Calculated properties

| formula | symmetry | system | method | result | measured |
|---|---|---|---|---|---|
| Rh3TlPbTe2 | R-3m, #166 | - | r²SCAN | average volume per atom 21.7 Å3/atom | - |
| NaTiAs | P4/nmm, #129 | - | r²SCAN | total magnetic moment per atom 0.00 μ_B/atom | - |
| Rb2Ba4Si2O9 | C2/m, #12 | - | r²SCAN | E_f -2.87 eV/atom | - |
| NiC4N4H4 | C2/m, #12 | - | r²SCAN+rVV10 | E_f -0.03 eV/atom | - |
| Ti3PbH3 | Pm-3n | - | r²SCAN | E_f -0.42 eV/atom | - |
| Ag2HgSnS4 | Pc, #7 | - | r²SCAN+rVV10 | bulk modulus B 58 GPa | - |
| RbFeS2 | Immm, #71 | - | r²SCAN | average volume per atom 27.1 Å3/atom | - |
| K3Sb | P6_3/mmc, #194 | - | HSE | calculated direct gap E_g^dir 0.98 eV | band gap = 1.1 eV (hexagonal, Na3As type, n-type) |
| LuPtSi2 | Immm, #71 | - | r²SCAN | E_f -0.98 eV/atom | - |
| CrMn3P4 | Pm, #6 | - | r²SCAN | total magnetic moment per atom 0.03 μ_B/atom | - |
| EuIrGe | Pnma, #62 | - | r²SCAN | density 11.73 g/cm3; energy above the lowest-energy combination of other phases 17 meV/atom; cohesive energy (E_coh) 5.12 eV/atom; density of states at the Fermi level 1.05 per eV per atom | - |
| K2ZrSiO5 | Cmcm, #63 | - | r²SCAN | average volume per atom 13.9 Å3/atom | - |
| CeMg4As4 | C2/m, #12 | - | GGA-PBE | E_f -0.71 eV/atom | - |
| ZrSnSe3 | Pnma, #62 | gap: HSE06, wavelength: 589, thickness: 500 | r²SCAN+rVV10 | calculated Kane parameter E_p for the transition across the lowest direct bandgap 0.04 eV | - |
| Li2MoO4 | Pmn2_1, #31 | spin-restricted | r²SCAN | bulk modulus B 32 GPa | - |
| Ba2GeTcO6 | Cmmm | double counting: following, kelvin: 600 | PBEsol+DMFT at 600 K | smaller of the magnetic-ion shares of the valence and conduction band edge states in DMFT, taken as 0 when no gap exists or a wide band sets it 64 % | - |